Zn incorporated on the Al sublattice (Zn$_{Al}$) in wurtzite aluminum nitride in P6$_{3}$mc (charge +1, spin 1, about Cs symmetry, nucleus: Al with 4 N at 1.87 to 1.91 Å, 1.91 Å from the atom with the most spin, mean of 3 alike) was studied in PBEsol on HSE06 geometries (remark: the isotropic part lacks core polarization), where its isotropic ²⁷Al HFCC equals -7.24 MHz and its b(²⁷Al) = (A$_{∥}$ − A$_{iso}$)/2 equals 0.49 MHz.
Within r2SCAN on HSE06 geometries, Ga on Al's site next to interstitial H in alpha-Al2O3 in R-3c (charge 0, spin 1/2, about C3 symmetry, nucleus: Al with 6 O at 1.85 to 1.98 Å, 3.67 Å from the atom with the most spin, mean of 3 alike, the higher in isotropic coupling's size of 2 such) (remark: this charge is never the stable one; the isotropic part lacks core polarization) is found to have an isotropic ²⁷Al HFCC of 5.37 MHz and a b(²⁷Al) = (A$_{∥}$ − A$_{iso}$)/2 of 0.67 MHz.